First-principles data

| Formula | System | Theory | Remark | Result |
|---|---|---|---|---|
| Ru-on-Ru(0001) thermal ALD with the Ru(dmpd)2 half-cycle followed by the O2 half-cycle | doses: 10 Pa for 2 s then 100 Pa for 10 s, with 5 s purges, dmpd: 2,4-dimethylpentadienyl | a mean-field microkinetic model on optB88-vdW//rev-vdW-DF2 (worse than guessing on published processes) | this model missed its lab check; the model has no sink for the precursor's carbon, so any that stays limits growth; no growth of Ru, with solid RuO2 favoured; that may be false, as this functional puts deposition too far uphill | net Ru deposition per ALD cycle at 100 °C 0.00 atoms/nm²; net Ru deposition per ALD cycle at 200 °C 0.00 atoms/nm² |
| thermal ALD of RuSi on Ru/Si-terminated CsCl-type RuSi(110) from Ru(acac)2(CO)2, then SiH3Cl | doses: 10 Pa for 2 s then 100 Pa for 10 s, with 5 s purges, acac: acetylacetonate | a mean-field microkinetic model on rev-vdW-DF2 (worse than guessing on published processes) | this model missed its lab check; the model has no sink for the precursor's carbon, so any that stays limits growth; saturation is unsure, as dense layers rebuild the surface; no growth of RuSi, with solid C favoured; that may be false, as this functional puts deposition too far uphill | net Ru deposition per ALD cycle at 100 °C 0.00 atoms/nm²; net Si deposition per ALD cycle at 100 °C 0.00 atoms/nm²; net Ru deposition per ALD cycle at 200 °C 0.00 atoms/nm²; net Si deposition per ALD cycle at 200 °C 0.00 atoms/nm² |